First-principles data

We ran LDA on Ga4AlN2As3 (#160) ((0001) biaxial strain, ε = -1%) and found that its DOS near EF (about ±0.2 eV) is 0.074 states/eV per atom.
When Fe4CoNi15 (#123) (12 GPa) is calculated with HSE06, the DOS near EF (about ±0.4 eV) is 0.235 states/eV per atom, the spin polarization near the Fermi level is -17.15 % and the largest on-site spin moment is 3.501 μB.
When Sr3BiO6 (#148) ([0001] axis strained uniaxially by -1%) is calculated with r2SCAN, the unit-cell parameter a is 6.234 Å, the lattice parameter c is 14.65 Å, the volumetric mass density is 5.735 g/cm³, the mean NN distance is 2.213 Å, the smallest first-neighbour distance of bismuth is 2.100 Å and the d_max from Bi to its first coordination shell is 2.100 Å.
We ran r2SCAN on GeSe2 (P41212) (+3% shear strain between [100] and [001]) and found that its absorption edge at α = 10 μm⁻¹ is 2.117 eV, its reflectance (589 nm) is 34.26 %, its real refractive index (589 nm) is 3.771, its imaginary refractive index (589 nm) is 0.427, its real refractive index (193 nm) is 2.003 and its imaginary refractive index (193 nm) is 1.798. Measurements on unstrained GeSe2 (phase not stated) find a refractive index of 3.32 (at 589 nm, greatest principal value).